Simulation summary

Si-N cleavage reaction in silicon nitride wet etching by aqueous HF2⁻ (model cluster SiF3-N(SiH3)2), microsolvated by 6 extra waters, 1 mol/L etchant, associative route by ωB97M-V/SMD//B3LYP-D4 (remark: this method missed its lab check) -> E_elec(RC) rel. to isolated reactants -20.2 kJ/mol, electronic energy of formation of the first intermediate (adduct) from the isolated reactants -80.7 kJ/mol, Eel(TS2) − Eel(separated reactants) for Si-F bond formation and H transfer -49.6 kJ/mol, electronic energy of the second reaction intermediate (adduct) measured from the reactants at infinite separation -99.5 kJ/mol, ΔE‡ of TS3 for 2 H transfers, measured from the separated reactants -71.3 kJ/mol, IM3 adduct electronic energy (vs. free reactants) -136.3 kJ/mol
gaseous Mo(C2H5)Br4I by ωB97X-D3(BJ) -> dipole moment μ 4.03 D
α-cristobalite SiO2(101) with 4.9 single silanols per nm², reaction O-H* + O-AlMe2* → (O)2AlMe* + CH4 (later ligand exchange; following O-H* + AlMe3 → O-AlMe2* + CH4; the grafted Al is bonded to one O and one OH of the surface), 1.63 nm² cell by r2SCAN+rVV10 -> final length of the Al-O bond formed in the reaction 1.71 Å
amorphous-phase Ga2O3, O atom (bonded to 3 Ga; 3.26 Å from the defect) at interstitial H (charge -1; as H on metal; nearest metals Ga at 1.6 Å, Ga at 2.3 Å, Ga at 3.0 Å, Ga at 3.1 Å and Ga at 3.2 Å) by r²SCAN (remark: not checked against measurements; a learned potential made the glass; usually not the lowest form at this charge; without the cell's charged background, about 0.2 eV higher per unit of positive charge; with the core hole its sign may differ) -> initial-state oxygen 1s core-electron binding energy minus its mean value in the film without defects 0.21 eV, initial-state chemical shift of the O 1s XPS binding energy from the same atom's defect-free value -0.02 eV